Calculated properties

Formula, Space group, Case, Theory, Result
Y2CuO4, Cmce, -, HISS, D(E) averaged from about 0.4 eV below to about 0.4 eV above EF 0.101 states/eV per atom
Mg₂Cd₂S₃Te, Cmmm, "neutral V_S (next to 2 Cd and 4 Mg), supercell of 32 atoms", PBEsol, average outward movement of the atoms coordinating the defect site 0.275 Å; maximum change in position of a host atom 0.363 Å
CsRbHOCl, Cm, -, r2SCAN, directionally averaged hole effective mass (harmonic mean) 2.382 m_0
Co2In3, P-3m1, "(10-10) surface, 11.3 Å film", r2SCAN, magnetization M 0.52 μB/atom
SrAg₂Zn, R3m, "(11-20) slab, film 9.1 angstroms in thickness", HSE06, D(E) averaged from about 0.2 eV below to about 0.2 eV above EF 0.354 states/eV per atom
Sc₃Ru₂Co, Cmmm, -, SevenNet-0 (machine-learned potential), volume per atom 16.2 Å3/atom
Ta₄NbGe₃, I4/mcm, "(100) slab, film 10.1 angstroms in thickness", optB88-vdW, vacuum work function 4.75 eV
Sr4Cu4ScAl3N4, I4mm, -, HSE06, E_form -0.47 eV per atom